DFT results

NbRh2Al (Fm-3m) by PET-MAD-S 1.6 (machine-learned potential) => lowest optical phonon at the zone centre (negative if imaginary) -47.84 cm⁻¹
Mg3SnO (No. 221) by PET-OMAD-S (machine-learned potential) => lowest optical phonon at the zone centre (negative if imaginary) 155.1 cm⁻¹
ScIn2AlN4 (No. 25) by r²SCAN+D3(BJ)-ATM => lowest optical phonon at the zone centre (negative if imaginary) -173.8 cm⁻¹, mean electronic relative permittivity 7.556, long-wavelength refractive index (mean over directions) 2.749
SrCaAu2Al2 (No. 164) by HSE06 hybrid DFT => lowest optical phonon at the zone centre (negative if imaginary) 53.42 cm⁻¹
Ga4In2PSb5 (No. 156) by MACE-MPA-0 (machine-learned potential) => lowest optical phonon at the zone centre (negative if imaginary) 25.13 cm⁻¹
SrRu2O6 (No. 162) by PET-MAD-S 1.6+D3(BJ) (machine-learned potential) => lowest optical phonon at the zone centre (negative if imaginary) 110.3 cm⁻¹
CuPt-ordered GaAlAs2 (No. 160) by DFT (PBEsol) => lowest optical phonon at the zone centre (negative if imaginary) 63.08 cm⁻¹, mean lattice thermal conductivity at 300 K 34.88 W/(m K), lattice thermal conductivity across the c axis at 300 K 36.26 W/(m K), lattice thermal conductivity along the c axis at 300 K 32.11 W/(m K), mean lattice thermal conductivity at 300 K with a single isotope of each element 35.33 W/(m K); vs measured: Al0.5Ga0.5As (alloy, F-43m): thermal conductivity 11 W/(m K) (alloy)
TaPt2S3Se3 (P3m1), -1.6% uniaxial strain along [1-100] by r²SCAN+D3(BJ) => lowest optical phonon at the zone centre (negative if imaginary) 20.91 cm⁻¹
AuCuSb2Se4 (I-4) by r2SCAN meta-GGA => lowest optical phonon at the zone centre (negative if imaginary) -81.15 cm⁻¹
Ge2PtS6 (No. 12) by rVV10 => lowest optical phonon at the zone centre (negative if imaginary) 86.08 cm⁻¹
ScZrTi2P2 (I4mm) by DFT (PBEsol) => lowest optical phonon at the zone centre (negative if imaginary) 167.9 cm⁻¹
BiPSe2I2 (Pm) by r²SCAN+D3(BJ) => lowest optical phonon at the zone centre (negative if imaginary) -124.8 cm⁻¹